| Crystal | Symmetry | System | Theory | Remark | Result |
|---|---|---|---|---|---|
| tungsten(VI) dichloride dioxide | Pmc21, #26 | - | rev-vdW-DF2 | not checked against measurements; has imaginary modes | enthalpy of formation at 298 K, harmonic phonons, from solid W with O2 gas at 1 bar and Cl2 gas at 1 bar -1.719 eV/atom |
| bare Ru(0001) | - | C atom (bonded to H, 2 C and Zr; one of 5 alike) of intact adsorbed ZrCp(NMe2)3, coverage 0.99 per nm² | r2SCAN ΔSCF on r2SCAN+rVV10 geometries | not checked against measurements | initial-state part of the C 1s shift (relative to C bonded to H, 2 C and Zr in gaseous ZrCp(NMe2)3, after adding the adsorbate-free surface's work function) 1.99 eV |
| gas-phase dissociation Ru(Me-amd)2⁻ → Ru(Me-amd)⁻ + Me-amd | - | Me-amd: N,N'-dimethylacetamidinato | ωB97M-V//ωB97X-D3(BJ) | not checked against measurements; the double hybrid and the other functionals disagree; more diffuse functions might bind the anion more | dissociation energy D_0 4.16 eV |
| the reaction CH2CH* → CH2C* + H* on Al/Co-terminated CoAl(110) | - | - | rev-vdW-DF2 | - | C-H bond length in the transition state (breaking bond) 1.58 Å; ν_imag of the transition state (magnitude, slab frozen) 709 cm^-1; net Bader charge of the adsorbate at the transition state -0.98 e; zero-point energy correction to the forward activation energy -0.13 eV |
| InGaZnO4 (amorphous, quench rate = 270 K/ps) | - | Zn atom (neighbours O at 1.86, 1.88 and 1.89 Å; nearest metal Zn at 3.09 Å; 2.22 Å from the defect) at an O vacancy (charge +2; the missing O was bonded to 1 Ga and 2 Zn; nearest metals Zn at 2.2 Å, Zn at 2.4 Å, Ga at 2.5 Å, Ga at 2.7 Å and Ga at 2.7 Å) | HSE06 ΔSCF on r2SCAN geometries | not checked against measurements; a learned potential made the glass; includes a lasting rearrangement of the glass; without the cell's charged background, about 0.2 eV higher per unit of positive charge | EB(Zn 2p) − ⟨EB(Zn 2p, defect-free film)⟩ 0.33 eV |
| gaseous IrCp(CO)(CNMe) | - | name: carbonyl(cyclopentadienyl)(methyl isocyanide)iridium | binary-encounter-Bethe (BEB) theory on Hartree-Fock orbitals with an ωB97M-V threshold | not checked against measurements; Hartree-Fock's electronic state may differ from DFT's | total ionization cross section at an incident electron energy of 50 eV 23.9 Å²; total ionization cross section at an incident electron energy of 70 eV 25.4 Å²; total ionization cross section at an incident electron energy of 100 eV 25.0 Å²; total ionization cross section at an incident electron energy of 200 eV 20.2 Å²; total ionization cross section at an incident electron energy of 500 eV 12.0 Å²; total ionization cross section at an incident electron energy of 1000 eV 7.35 Å² |
| monoclinic ZrO2 | P21/c | C on O's site next to C on O's site, charge +2, at a 3-fold site of O, C1 symmetry, local vibrational mode: the only one, mainly a stretch of C-C | r²SCAN | its lab check passed, but had no case like this; the structure may be metastable in r2SCAN | harmonic wavenumber 1913 cm^-1; ω_harm (both defect ¹²C → ¹³C) 1838 cm^-1 |
| ring opening of adsorbed cyclo[CCH(O)CHCHCHCH] to CHCHCHCHCCHO* on Ir(211) | - | - | rev-vdW-DF2 | this method missed its lab check | forward activation barrier from the adsorbed reactant 0.56 eV |
| Y-W co-doped m-ZrO2 (P21/c), 12.5 cat% Y and 6.25 cat% W | - | zero stress, one Zr26Y4W2O64 special quasirandom structure (SQS) | GGA-PBEsol | not checked against measurements | shortest pseudocubic lattice parameter 5.152 Å; pseudocubic lattice parameter bpc, with apc ≤ bpc ≤ cpc 5.230 Å; long-axis lattice parameter of the pseudocubic cell 5.303 Å |
| amorphous oxide with a metal composition of In:Ga:Zn = 2:3:1 | - | In atom (bonded to 5 O; 3.51 Å from the defect) at interstitial H (charge +1; as a hydroxyl; nearest metals Ga at 2.4 Å, Zn at 2.8 Å, In at 2.8 Å, In at 3.4 Å and In at 3.5 Å) | r²SCAN | such values missed their lab check, which had only other elements; a learned potential made the glass | ¹¹⁵In NQCC (C_Q) -154 MHz; electric field gradient asymmetry parameter 0.11 |
| silicon | Fd-3m, #227 | carbon replacing silicon at the Shockley partial of 90° character, Burgers vector 1/6⟨112⟩, line along ⟨110⟩, glide plane (111), core structure: glide set, with the single-period reconstruction, one defect per 15.4 Å of line | r²SCAN | this method missed its lab check | binding energy to the dislocation in charge state 0 (positive = attractive) 0.94 eV |
| gaseous PtBr4⁺ | - | quartet, cation of: platinum tetrabromide | PBE0-D3(BJ)//ωB97X-D3(BJ) | a ground state's spin is unsure | ΔE_elec (doublet − quartet) 0.17 eV |
| bare Pt(111) | - | reaction [C5H6O2]H* + Hf(NMe2)4 → [C5H6O2]Hf(NMe2)3* + HNMe2 (Hf(NMe2)4 = tetrakis(dimethylamido)hafnium) at a full inhibitor layer of acetylacetone (enol) (bound by Hacac → C5H7O2* + ½ H2; 2.4 per nm²), 1.67 nm² cell, gas at 10 Pa | transition-state theory on rev-vdW-DF2//r2SCAN+rVV10 | not checked against measurements; with estimated vibrations | Arrhenius activation energy for reaction from the adsorbed state (250 °C) 0.14 eV; log10 of the first-order rate constant for reaction of the adsorbed species, in s⁻¹, at 250 °C 11.7; log10(k_−1/s⁻¹) for the reverse step at 250 °C -0.8; Arrhenius activation energy for desorption of the gaseous product at 250 °C 0.66 eV; log10 of the desorption rate constant of the gaseous product in s⁻¹ at 250 °C 11.2; log10 γ (γ = reaction probability per collision) at 250 °C -4.5 |
| vapor-phase ligand metathesis of MoF6 with SiH(CH3)3 giving MoHF5 and SiF(CH3)3 | - | - | ωB97M-V//ωB97X-D3(BJ) | - | Eckart-barrier tunneling enhancement factor at the highest saddle point at 100 °C 1; Eckart-barrier tunneling enhancement factor at the highest saddle point at 200 °C 1; Eckart-barrier tunneling enhancement factor at the highest saddle point at 300 °C 1; Eckart-barrier tunneling enhancement factor at the highest saddle point at 400 °C 1 |
| HfCl4(ads) on bare β-phase Ga2O3(010) | - | coverage 0.73 per nm², reacted: split into HfCl3 (on Ga and O) and Cl (on Ga), 1 Hf-Cl bond opened | HSE06-D3//r2SCAN+rVV10 | not checked against measurements; the surface is metastable, as it has a lower form; other products may be lower | reaction energy for chemisorption from the gas, with reaction at the surface (negative = exothermic) -4.68 eV |
| Hf(NMe2)4 adsorbed on fluorinated rutile TiO2(110), with 5.2 terminal F and 5.2 bridging F per nm² | - | coverage 0.87 per nm², reacted: its Hf on 2 F, rearranged, and in the adsorbate 1 Hf-N and 1 C-H bonds opened and 1 N-H and 1 C-N bonds formed | RPBE-D3//r2SCAN+rVV10 | not checked against measurements; electrons probably enter the slab's conduction band, so it's sensitive to the cell and method; depends on the slab's thickness; the surface is metastable, as it has a lower form; other products may be lower | reaction energy for chemisorption from the gas, with reaction at the surface (negative = exothermic) -4.23 eV |
| aqueous cleavage of the Ge-N bond of Ge(OH)3-NHGeH3 (a cluster model of germanium oxynitride) by F⁻ | - | 3 extra explicit H2O, [etchant] = 1 M, associative pathway | PBE0-D3(BJ)/SMD//B3LYP-D4 | this method missed its lab check; the change with temperature is unreliable | log10(k_Eyring/s⁻¹) per bond at 80 °C with 1 mol/L etchant 4.2 |
| clean W(110) | - | reaction HfCp(NMe2)3 → C11H22HfN3* + H* (by C-H scission; HfCp(NMe2)3 = (cyclopentadienyl)tris(dimethylamido)hafnium) at a full inhibitor layer of pyridine (bound by pyridine → C5H4N* + ½ H2; 4.7 per nm²), supercell area of 1.48 nm² | optB88-vdW//r2SCAN+rVV10 | not checked against measurements | TS energy relative to separated reactants 2.33 eV; activation energy from the adsorbed state 3.20 eV; TS energy on the inhibited surface relative to that on the uninhibited surface, each at its best site 4.85 eV |
| gas-phase dissociative electron attachment e⁻ + ScCl2(OMe) → ScCl2⁻ + OCH3 | - | - | ωB97M-V//ωB97X-D3(BJ) | not checked against measurements; unsure, as CCSD(T) disagrees | thermochemical onset at 0 K 3.40 eV |
| low quartz (silicon dioxide) | - | point defect Ir_Si, charge +2, spin 1/2, about C2 symmetry, nucleus: Ir with 4 O at 1.77 to 1.80 Å, part of the defect and with the most spin | DD-PBE0 on HSE06 geometries | - | Voronoi spin population of the atom 0.509 electrons |
| excess chlorine atom in a-Ti42Si8N50 | - | in one cell, at the most stable site, with nearby atoms Si 2.16, Ti 2.55, Ti 3.09 Å away, without zero-point energy | r²SCAN | not checked against measurements; the glass itself settled at a site, which makes this unsure; a site's energy may be too low, if the glass itself settled; a most stable site has a host atom moved to another place, and a lower one may have been missed; a learned potential made the glass | solution energy per atom at the energetically most favourable site, relative to Cl2(g) -1.77 eV |
| zinc-blende indium(III) phosphide | - | point defect Fe_In, charge q = 0, 2S = 5, n_def = 1×10²⁰ cm⁻³ | PBEsol (partly with r2SCAN force constants) + T-matrix and Boltzmann transport | the same calculation in r2SCAN missed its lab check; leaves out scattering by the defect's spin or reorientation | relative lowering of the 300 K lattice thermal conductivity 45 %; increase in inverse thermal conductivity at 300 K 16 m K/kW |
| copper | Fm-3m, #225 | Mg_Cu at the (111) CTB | PBEsol on r2SCAN geometries | not checked against measurements | segregation energy at the site closest to the fault plane (negative = bound) -0.029 eV |
| BHBr2/Mo(110) | - | - | detailed balance with unit sticking on RPBE//rev-vdW-DF2 | the same calculation in rev-vdW-DF2 missed its lab check on binding energies; some starts fell apart, so it may be short-lived | log10(k_des/s⁻¹) at 200 °C -1.0; log10(k_des/s⁻¹) at 300 °C 2.1; log10(k_des/s⁻¹) at 400 °C 4.3 |
| gaseous MoO2(OEt) | - | name: ethoxodioxomolybdenum | ωB97X-D3(BJ) | - | charge on the Mo atom from Hirshfeld population analysis (HPA) 0.88 e; Hirshfeld partial charge of each terminal O ligand at the Mo center -0.38 e; ethoxide ligand charge (Hirshfeld) -0.12 e; Hirshfeld spin population on the Mo atom 0.94; Hirshfeld spin density on each terminal O of the central Mo atom 0.02; sum of Hirshfeld atomic spin populations over the ethoxide ligand 0.01 |
| CH2C* → CH2* + C* on Si-terminated NiSi2(111) | - | - | rev-vdW-DF2 | not checked against measurements | ΔE of reaction with adsorbates at infinite separation 1.46 eV |
| SBr⁻ formation by electron attachment to gas-phase SOBr with loss of a neutral oxygen atom | - | - | CCSD(T)//ωB97X-D3(BJ) | not checked against measurements | thermochemical onset at 0 K 2.04 eV |
| bare Co(0001) | - | ordered monolayer of the alkyne C10H18 (R-C≡CH → RCC* + ½ H2, R = octyl), 5.44 molecules per nm², 2 per cell | optB88-vdW on rev-vdW-DF2 geometries | this kind of calculation missed its lab check; such changes were mostly too negative; noisy by about 0.05 eV | ΔWF upon coating -1.41 eV |
| Ge-doped polar orthorhombic Hf0.5Zr0.5O2 (Pca2₁) with Ge on 6.25% of cation sites | - | Hf15Zr15Ge2O64 SQS supercell, one configuration, matched to the polar phase's (111) plane at -2% biaxial strain, own lowest-energy orientation | r2SCAN+rVV10 | - | effective coordination number around Ge 5.4; average bond distance of Ge to its bonded neighbors 1.900 Å; effective coordination number around Hf 6.5; average bond distance of Hf to its bonded neighbors 2.108 Å; effective coordination number around Zr 6.6; average bond distance of Zr to its bonded neighbors 2.124 Å |
| C | Fd-3m | V on C's site, charge -1, 2 unpaired electrons, no free-carrier scattering, 1e20 defects/cm³ | PBEsol (partly with r2SCAN force constants) + T-matrix and Boltzmann transport | the same calculation in r2SCAN missed its lab check on dopants that give free carriers; leaves out scattering by the defect's spin or reorientation; from a small supercell, whose images affect the defect strongly | avg. phonon-defect relaxation rate 1/τ_def (f = 4 THz) 2.4 ns⁻¹; avg. phonon-defect relaxation rate 1/τ_def (f = 6 THz) 300 ns⁻¹; avg. phonon-defect relaxation rate 1/τ_def (f = 8 THz) 96 ns⁻¹; avg. phonon-defect relaxation rate 1/τ_def (f = 12 THz) 76 ns⁻¹; avg. phonon-defect relaxation rate 1/τ_def (f = 16 THz) 170 ns⁻¹; avg. phonon-defect relaxation rate 1/τ_def (f = 24 THz) 120 ns⁻¹ |
| the gas-phase reaction Si(nBu)(NMe2)3 → Si(NMe2)3 + nBu | - | - | ωB97M-V//PBE0-D3(BJ) | - | bond dissociation enthalpy, ΔH_298 382.7 kJ mol⁻¹; ΔG_rxn at 298 K and 1 bar 317 kJ mol⁻¹; ΔG_rxn at 500 K and 1 bar 270 kJ mol⁻¹; ΔG_rxn at 700 K and 1 bar 225 kJ mol⁻¹ |
| pristine monoclinic HfO2(-111) | - | Ru atom (bonded to 10 C) of intact adsorbed Ru(EtCp)2, at a coverage of 0.76/nm² | r2SCAN on r2SCAN+rVV10 geometries | - | Bader atomic charge q(Ru) in the electronic ground state 0.59 e; Bader charge on Ru in the core-hole state, including the charge of the hole 0.36 e; change in adsorbate Bader electron population from the ground state to the core-hole state (overestimates electron transfer) 0.10 |